Computed values

gaseous SiCl3N(C(CH3)(NCH(CH3)2))(CH(CH3)2), 10 Pa in 100 Pa of N2; unimolecular rate theory on ωB97M-V//PBE0-D3(BJ) (remark: this method missed its lab check on main-group rates; faster routes may be missing); log₁₀ of the overall single-step unimolecular decomposition rate (s⁻¹) at 100 °C: -18.8; log₁₀ of the overall single-step unimolecular decomposition rate (s⁻¹) at 200 °C: -12.0; log₁₀ of the overall single-step unimolecular decomposition rate (s⁻¹) at 300 °C: -7.6; log₁₀ of the overall single-step unimolecular decomposition rate (s⁻¹) at 400 °C: -4.3; decomposition temperature at a total one-step unimolecular rate of 0.01 s⁻¹: 485 °C
gaseous AlH2I, 10 Pa in 100 Pa of N2; unimolecular rate theory on PBE0-D3(BJ) (remark: the same calculation in ωB97M-V missed its lab check on main-group rates); log₁₀ of the overall single-step unimolecular decomposition rate (s⁻¹) at 100 °C: -25.3; log₁₀ of the overall single-step unimolecular decomposition rate (s⁻¹) at 200 °C: -17.6; log₁₀ of the overall single-step unimolecular decomposition rate (s⁻¹) at 300 °C: -12.6; log₁₀ of the overall single-step unimolecular decomposition rate (s⁻¹) at 400 °C: -9.1; decomposition temperature at a total one-step unimolecular rate of 0.01 s⁻¹: 790 °C
gaseous Zr(CH3)2Cp2, 10 Pa in 100 Pa of N2; unimolecular rate theory on ωB97M(2)//PBE0-D3(BJ) (remark: the same calculation in ωB97M-V missed its lab check on main-group rates; faster routes may be missing); log₁₀ of the overall single-step unimolecular decomposition rate (s⁻¹) at 100 °C: -10.4; log₁₀ of the overall single-step unimolecular decomposition rate (s⁻¹) at 200 °C: -5.6; log₁₀ of the overall single-step unimolecular decomposition rate (s⁻¹) at 300 °C: -2.4; log₁₀ of the overall single-step unimolecular decomposition rate (s⁻¹) at 400 °C: -0.2; decomposition temperature at a total one-step unimolecular rate of 0.01 s⁻¹: 315 °C
gaseous AlH2(CH2CHCH2), 10 Pa in 100 Pa of N2; unimolecular rate theory on ωB97M(2)//PBE0-D3(BJ) (remark: the same calculation in ωB97M-V missed its lab check on main-group rates); log₁₀ of the overall single-step unimolecular decomposition rate (s⁻¹) at 100 °C: -5.4; log₁₀ of the overall single-step unimolecular decomposition rate (s⁻¹) at 200 °C: -1.5; log₁₀ of the overall single-step unimolecular decomposition rate (s⁻¹) at 300 °C: 1.0; log₁₀ of the overall single-step unimolecular decomposition rate (s⁻¹) at 400 °C: 2.8; decomposition temperature at a total one-step unimolecular rate of 0.01 s⁻¹: 185 °C
gaseous Al(acac)(CH3)2, 10 Pa in 100 Pa of N2, acac: acetylacetonate; unimolecular rate theory on r2SCAN-D4//PBE0-D3(BJ) (remark: the same calculation in ωB97M-V missed its lab check on main-group rates); log₁₀ of the overall single-step unimolecular decomposition rate (s⁻¹) at 100 °C: -17.1; log₁₀ of the overall single-step unimolecular decomposition rate (s⁻¹) at 200 °C: -10.8; log₁₀ of the overall single-step unimolecular decomposition rate (s⁻¹) at 300 °C: -6.7; log₁₀ of the overall single-step unimolecular decomposition rate (s⁻¹) at 400 °C: -3.7; decomposition temperature at a total one-step unimolecular rate of 0.01 s⁻¹: 475 °C
gaseous Al(N(CH3)2)(CH3)2, 10 Pa in 100 Pa of N2; unimolecular rate theory on r2SCAN-D4//PBE0-D3(BJ) (remark: the same calculation in ωB97M-V missed its lab check on main-group rates); log₁₀ of the overall single-step unimolecular decomposition rate (s⁻¹) at 100 °C: -8.1; log₁₀ of the overall single-step unimolecular decomposition rate (s⁻¹) at 200 °C: -3.3; log₁₀ of the overall single-step unimolecular decomposition rate (s⁻¹) at 300 °C: -0.3; log₁₀ of the overall single-step unimolecular decomposition rate (s⁻¹) at 400 °C: 1.8; decomposition temperature at a total one-step unimolecular rate of 0.01 s⁻¹: 240 °C
gaseous Al(dmap)(CH3)2, 10 Pa in 100 Pa of N2, dmap: 1-dimethylamino-2-propoxide; unimolecular rate theory on PBE0-D3(BJ) (remark: the same calculation in ωB97M-V missed its lab check on main-group rates); log₁₀ of the overall single-step unimolecular decomposition rate (s⁻¹) at 100 °C: -19.3; log₁₀ of the overall single-step unimolecular decomposition rate (s⁻¹) at 200 °C: -12.5; log₁₀ of the overall single-step unimolecular decomposition rate (s⁻¹) at 300 °C: -7.9; log₁₀ of the overall single-step unimolecular decomposition rate (s⁻¹) at 400 °C: -4.2; decomposition temperature at a total one-step unimolecular rate of 0.01 s⁻¹: 470 °C
gaseous Al(C2H5)2Cp, 10 Pa in 100 Pa of N2; unimolecular rate theory on CCSD(T)//PBE0-D3(BJ) (remark: the same calculation in ωB97M-V missed its lab check on main-group rates); log₁₀ of the overall single-step unimolecular decomposition rate (s⁻¹) at 100 °C: -10.3; log₁₀ of the overall single-step unimolecular decomposition rate (s⁻¹) at 200 °C: -5.4; log₁₀ of the overall single-step unimolecular decomposition rate (s⁻¹) at 300 °C: -2.2; log₁₀ of the overall single-step unimolecular decomposition rate (s⁻¹) at 400 °C: 0.0; decomposition temperature at a total one-step unimolecular rate of 0.01 s⁻¹: 310 °C